| Formula | System | Method | Remark | Ground-state Bader charge of Co [e] | Bader charge of Co with the core hole (hole charge included) [e] |
|---|---|---|---|---|---|
| adsorbate-free (111) surface of CoSi2 with Si/Co/Si as its top three atomic layers | surface Co atom (bonded to 7 Si, and to Cl of the adsorbate; 0.5 Å below the adsorbate-free surface's top heavy atom) beside reacted SiMeCl3 (split into CH3Cl2Si (on Co and Si) and Cl (on Co and Si)), at a coverage of 0.91/nm² | r2SCAN on r2SCAN+rVV10 geometries | other products may be lower | -0.78 | -0.53 |